Computed values

Task: estimate the DFT (LDA) result for monoclinic (P21/c) HfO2 with Mg on 6.25% of the cation sites and compensating vacancies on 3.12% of the O sites (clamped to the polar phase's (001) plane at 0% biaxial strain, in its own lowest orientation, one quasi-random Hf30Mg2O62 cell) (remark: not checked against measurements).
Answer: calculated bandgap (counting any defect levels) 3.70 eV

Q: What does DFT (LDA) give for ZrO2, o-phase, Pbca, antipolar (clamped to the polar phase's (001) plane at -1% biaxial strain, in its own lowest orientation) (remark: not checked against measurements)?
A: The calculated bandgap is 3.84 eV.

Q: What does r2SCAN+rVV10 give for B1-phase GaN with Zn occupying 4.17% and Ta occupying 2.08% of cation sites (stress-free, one quasi-random Ga45Zn2TaN48 cell) (remark: the same calculation in HSE06 missed its lab check)?
A: The calculated bandgap (counting any defect levels) is 0.92 eV.

Task: estimate the DFT-PBEsol result for Fe-doped polar orthorhombic Hf0.5Zr0.5O2 (Pca2₁) with Fe on 6.25% of cation sites and charge-compensating vacancies on 1.56% of O sites (stress-free, one quasi-random Hf15Zr15Fe2O63 cell) (remark: not checked against measurements).
Answer: calculated bandgap (counting any defect levels) 0.92 eV

Q: What does HSE06 on r2SCAN+rVV10 geometries give for polar orthorhombic (Pca21) HfO2 with Al on 3.12% of the cation sites and F on 1.56% of the anion sites (stress-free, one quasi-random Hf31AlO63F cell, uniform polarization reversal with oxygen crossing the cation planes, through Pbcm)?
A: The calculated bandgap (at the transition state) is 5.88 eV.

Q: What does HSE06 on r2SCAN+rVV10 geometries give for Al0.67Sc0.33N in the zinc blende structure with compensating vacancy concentrations of 4.17% on the cation sublattice and 4.17% on the nitrogen sublattice (stress-free, one quasi-random Al30Sc16N46 cell) (remark: this method missed its lab check)?
A: The calculated bandgap (counting any defect levels) is 2.34 eV.

Task: estimate the DFT-HSE06 result for wz-GaN with a cation-site La concentration of 8.33% (stress-free, one quasi-random Ga44La4N48 cell) (remark: this method missed its lab check).
Answer: calculated bandgap (counting any defect levels) 2.77 eV

Q: What does r2SCAN+rVV10 give for polar orthorhombic (Pca2_1) ZrO2, Gd on 6.25% of cation sites, Ce on 3.12% of cation sites, compensating O vacancies on 1.56% of O sites (stress-free, one quasi-random Zr29Gd2CeO63 cell) (remark: not checked against measurements; 4f levels left out)?
A: The calculated bandgap (counting any defect levels) is 2.06 eV.

Task: estimate the HSE06 on r2SCAN+rVV10 geometries result for Sr-doped polar orthorhombic ZrO2 (Pca2₁) with Sr on 3.12% of cation sites and charge-compensating vacancies on 1.56% of O sites ((001) film at -3% biaxial strain, one quasi-random Zr31SrO63 cell, lowest unconstrained path found for polarization reversal in 32 formula units).
Answer: calculated bandgap (at the transition state) 5.24 eV

Task: estimate the HSE06 on r2SCAN+rVV10 geometries result for wz-GaN with a cation-site Lu concentration of 16.7% ((0001) film at +1% biaxial strain, one quasi-random Ga40Lu8N48 cell, uniform polarization reversal through the layered hexagonal structure).
Answer: calculated bandgap (at the transition state) 2.75 eV

Task: estimate the HSE06 on r2SCAN+rVV10 geometries result for Zr:HfO2, tetragonal P42/nmc, 50% cation-site substitution, dopants ordered into adjacent cation planes in turn perpendicular to the polar-phase b axis (stress-free, Hf16Zr16O64 cell).
Answer: calculated bandgap (counting any defect levels) 5.94 eV

Task: estimate the DD-PBE0 on r2SCAN+rVV10 geometries result for anatase TiO2 with 1 Sn for Ti in 8 formula units ((101) film at -2% biaxial strain, space group Cm) (remark: not checked against measurements).
Answer: calculated bandgap 3.67 eV

Q: What does DFT-r2SCAN give for ZrO2 with the monoclinic P21/c structure, Y acceptors on 6.25% of the cation sublattice, O-site vacancies (1.56%) providing charge compensation (clamped to the polar phase's (001) plane at +1% biaxial strain, in its own lowest orientation, one quasi-random Zr30Y2O63 cell) (remark: not checked against measurements)?
A: The calculated bandgap (counting any defect levels) is 4.13 eV.

Q: What does HSE06 on r2SCAN+rVV10 geometries give for layered hexagonal phase of GaN with a boron cation fraction of 8.33%, constrained to stay flat (clamped to the wurtzite phase's (0001) plane at -3% biaxial strain, one quasi-random Ga44B4N48 cell) (remark: this method missed its lab check)?
A: The calculated bandgap (counting any defect levels) is 3.03 eV.

Task: estimate the DFT (LDA) result for HfO2 + 12.5 at.% Nd (cation basis), orthorhombic Pbca, antipolar, with 3.12% of O sites empty to balance the dopant charge (stress-free, one quasi-random Hf28Nd4O62 cell) (remark: not checked against measurements; 4f levels left out).
Answer: calculated bandgap (counting any defect levels) 3.93 eV

Task: estimate the HSE06 on r2SCAN+rVV10 geometries result for HfO2 with the monoclinic P21/c structure, Sr acceptors on 3.12% of the cation sublattice, O-site vacancies (1.56%) providing charge compensation (clamped to the polar phase's (001) plane at +3% biaxial strain, in its own lowest orientation, one quasi-random Hf31SrO63 cell) (remark: not checked against measurements).
Answer: calculated bandgap (counting any defect levels) 5.47 eV